DFT results

crystal	symmetry	method	remark	net spin moment [μ_B/atom]
β-sodium tetrahydroborate	P4_2/nmc	r2SCAN meta-GGA	-	0.00
CsCuS2	Cmcm	DFT (PBE)	-	0.00
C14 TiZn2	P63/mmc	r2SCAN meta-GGA	-	0.46
MoOCl	P2_1/m	r2SCAN+rVV10	-	0.00
KFeTe2	C2/c	r2SCAN meta-GGA	-	0.00
Na2Li4S3	P4/nmm	r2SCAN+rVV10	-	0.00
Cs2NaPrI6	Fm-3m	r2SCAN+rVV10	4f moments left out	0.00
RbTlSe	P-43m	r2SCAN+rVV10	-	0.00
KLuF4	P21/m	r2SCAN meta-GGA	-	0.00
NaFeIr2O8	C2/c	r2SCAN+U	-	0.00
SrCuCrF7	Imma	r2SCAN meta-GGA	-	0.00
Li2Po	Fm-3m	DFT (PBE)	-	0.00
Cs2NaScH6	Fm-3m	r2SCAN meta-GGA	-	0.00
LaB2C2	P4/mbm	r2SCAN+rVV10	-	0.00
Ti3VC2Sb2	P3m1	r2SCAN meta-GGA	-	0.00
NaBe2F5	P321	r2SCAN+rVV10	-	0.00
orthorhombic copper metagermanate	Pmma	r2SCAN+rVV10	-	0.00
CsAgCl2	P4/mbm	r2SCAN meta-GGA	-	0.00
TiSeS	P3m1	HSE06+D3	-	0.00
Eu2BN2Cl	R-3m	r2SCAN meta-GGA	the magnetic order is undecided	2.33
Lu3O4Cl	R-3m	r2SCAN meta-GGA	-	0.00
BeBON	R3m	r2SCAN meta-GGA	-	0.00
YFe2O6	P-31m	r2SCAN+U	-	0.00
LiCdI3	P3m1	HSE06+D3	-	0.00
Ba3Tb2O5Cl2	I4/mmm	r2SCAN+rVV10	4f moments left out	0.00
bismuth oxysulphide	I4/mmm	HSE06+D3	-	0.00
NbVC2	I41/amd	r2SCAN meta-GGA	-	0.00
Li5GeN3	Imm2	DFT (PBEsol)	-	0.00
SiO2N	Fdd2	r2SCAN meta-GGA	-	0.00
Co2GaAl4	Amm2	r2SCAN meta-GGA	-	0.00
TmOCl	P4/nmm	DFT (PBE)	4f moments left out	0.00
Sr3YV2O8	Cm	r2SCAN meta-GGA	the magnetic order is undecided	0.00